{"formula": "Ba3ZnRu2O9", "sg": "P-3m1", "xc": "r2SCAN", "slope of Eg versus pressure [meV/GPa]": -5.5, "calculated bandgap volume deformation potential αV [eV]": 0.83, "calculated logarithmic volume derivative of the minimum direct bandgap [eV]": 0.64, "relative change in magnetic moment per unit volumetric strain, (dM/M)/(dV/V)": 0.39, "bulk modulus −V(∂P/∂V) [GPa]": 150}
{"formula": "HoAgZrS4", "sg": "Imma", "xc": "r2SCAN shifted to the HSE06 gap", "index of refraction for a-polarized light (589 nm)": 2.99, "refractive index along the b axis at 589 nm": 2.97, "real part of the refractive index for E ∥ c at 589 nm": 3.02}
{"formula": "Sr2Rh4AgSn3", "sg": "P-4m2", "case": "119Sn Mössbauer spectrum", "xc": "r2SCAN", "mean IS (vs. CaSnO3 or SnO2) [mm/s]": 1.75}
{"formula": "Ti5S2", "sg": "C2/c", "xc": "r2SCAN", "formation enthalpy [eV per atom]": -1.0}
{"formula": "C18H32N8O6PtS4", "sg": "P-1", "xc": "HSE06", "calculated smallest direct gap [eV]": 1.99, "calculated band gap with SOC [eV]": 1.99, "calculated minimum vertical band gap in the presence of SOC [eV]": 1.99}
{"formula": "Fr3Cu2Cl6", "sg": "I4/mmm", "xc": "r2SCAN+rVV10", "density of states at the Fermi level with spin-orbit coupling [per eV per atom]": 0.13}
{"formula": "Na3MnPu3S8", "sg": "R-3m", "xc": "HSE06", "calculated electronic band gap [eV]": 0.3}
{"formula": "Cs2VBr4Cl2", "sg": "Fmmm", "xc": "r2SCAN+U+rVV10", "calculated electronic band gap [eV]": 0.7}
{"formula": "Ba4LaPt3O12", "sg": "C2/m", "xc": "r2SCAN", "ρλ along the worst axis [×10⁻¹⁶ Ω m²]": 193, "current spin polarisation P [%]": -89}
{"formula": "TbErSe2Br2", "sg": "Pmm2", "xc": "HSE06", "remark": "4f levels left out", "calculated electronic band gap [eV]": 3.1}
{"formula": "Ti5Rh3", "sg": "P4/mmm", "xc": "r2SCAN", "lightness (L*)": 80, "CIELAB a* (+ red, − green)": 0.00, "colour coordinate b*": 8, "chroma in the CIE L*a*b* colour space": 8}
{"formula": "K3Ce2USe6", "sg": "C2/m", "xc": "HSE06", "calculated electronic band gap [eV]": 1.2}
{"formula": "NaCu4F8", "sg": "C2/m", "xc": "r2SCAN+U", "EFG Vzz (Na) [×10²¹ V/m²]": -0.57, "EFG asymmetry parameter η at the Na site": 0.05, "magnitude of CQ(Na) [MHz]": 1.42, "highest NQR transition frequency for Na [MHz]": 0.711}
{"formula": "C28H20N6", "sg": "P-1", "xc": "r2SCAN+rVV10", "volume per atom [Å^3/atom]": 10}
{"formula": "LaNd3Al4O12", "sg": "R32", "xc": "r2SCAN", "DOS effective mass md* of the conduction band [mₑ]": 1.3, "effective DOS Nc (T = 300 K) [cm⁻³]": 3.9e+19, "energy distance from the lowest conduction band to the next [eV]": 0.00, "effective mass of holes [mₑ]": 1.9, "density-of-states mass md* for holes [mₑ]": 5.5, "300 K effective density of valence-band states NV [cm⁻³]": 3.2e+20}
{"formula": "LiTlCaF6", "sg": "P4_2nm", "xc": "r2SCAN", "mean Li Bader volume [Å^3]": 3.2, "mean Tl Bader volume [Å^3]": 15.2, "mean Ca Bader volume [Å^3]": 11.7, "mean F Bader volume [Å^3]": 16.1}
{"formula": "antimony phosphide", "sg": "C2", "xc": "r2SCAN+rVV10", "calculated band gap with SOC [eV]": 0.00}
{"formula": "BaZn2As2", "sg": "Fddd", "xc": "r2SCAN+rVV10", "EFG Vzz (Ba) [×10²¹ V/m²]": 4.96, "EFG asymmetry parameter η at the Ba site": 0.53, "magnitude of CQ(Ba) [MHz]": 28.3, "highest NQR transition frequency for Ba [MHz]": 14.8, "EFG Vzz (Zn) [×10²¹ V/m²]": -0.86, "EFG asymmetry parameter η at the Zn site": 0.12}
{"formula": "CrFe3Ir12", "sg": "P4/mmm", "xc": "r2SCAN", "remark": "metallic, and in good metals electrons carry most of the heat", "B/G ratio": 1.76, "compressional wave velocity [km/s]": 5.32, "shear wave velocity [km/s]": 3.02, "vm [km/s]": 3.36, "Debye temperature [K]": 417, "theoretical minimum κL [W/(m K)]": 1.1}
{"formula": "BiCuS", "sg": "Pnma", "xc": "r2SCAN", "DOS(EF) [per eV per atom]": 0.031}
{"formula": "ScHfFeCu", "sg": "P4mm", "xc": "r2SCAN", "small-sphere absorption in water over the 400–700 nm range [μm²/μm³]": 17, "small-sphere absorption in water over the 700–1350 nm range [μm²/μm³]": 7.8}
{"formula": "Zr5AgGe3", "sg": "P6_3/mcm", "xc": "r2SCAN", "Zr 4d PDOS per atom integrated over occupied states": 3.1, "EF-referenced center of mass of the occupied Zr 4d partial DOS [eV]": -1.88, "Ag 4d PDOS per atom integrated over occupied states": 9.7, "EF-referenced center of mass of the occupied Ag 4d partial DOS [eV]": -5.63, "Ge 4s PDOS per atom integrated over occupied states": 1.4, "EF-referenced center of mass of the occupied Ge 4s partial DOS [eV]": -8.90}
{"formula": "BaAg4Zn2", "sg": "I4/mmm", "xc": "r2SCAN", "free-carrier plasma frequency [eV]": 4.44, "root-mean-square Fermi velocity [×10⁵ m/s]": 7.19, "resistivity–mean free path product (ρλ) [×10⁻¹⁶ Ω m²]": 19.8, "lowest free-carrier plasma energy [eV]": 4.31, "maximum plasma frequency [eV]": 4.69, "electrical resistivity times electron mean free path (ρ·λ) for transport along the best axis [×10⁻¹⁶ Ω m²]": 18.2}
{"formula": "La2Ni2Ga", "sg": "P4/mbm", "xc": "r2SCAN", "magnitude of CQ(Ni) [MHz]": 23.7, "highest NQR transition frequency for Ni [MHz]": 11.9, "EFG Vzz (Ga) [×10²¹ V/m²]": 2.50, "EFG asymmetry parameter η at the Ga site": 0.00, "magnitude of CQ(Ga) [MHz]": 10.3, "highest NQR transition frequency for Ga [MHz]": 5.16}